r2SCAN predicts that CaAl2SiO6 [Cc] has a slope of E_g versus pressure of 52.9 meV/GPa, a calculated band gap volume deformation potential of -7.70 eV, a calculated direct-gap volume deformation potential a_V of -7.77 eV and an incompressibility K of 146 GPa.
r2SCAN gives ThO2 [Fm-3m] a slope of E_g versus pressure of 8.0 meV/GPa, a calculated band gap volume deformation potential of -1.59 eV, a calculated direct-gap volume deformation potential a_V of -1.63 eV and an incompressibility K of 200 GPa. Experimentally, ThO2 (Fm-3m) has a bulk modulus of 193 GPa (fluorite).